First-principles data

Q: What does HISS give for one added water molecule (whole or as two hydroxyls) in amorphous InGaZnO4 (at a site beside a void where it rests at charge 0 as two hydroxyls, with O bonded to Ga at 1.87 Å, In at 2.23 Å, and O bonded to Zn at 1.99 Å, In at 2.12 Å) (remark: a learned potential made the glass; not checked against measurements, and a related check on crystals missed; one site in one model)?
A: The energy change on splitting the molecule into two hydroxyl groups is -0.21 eV.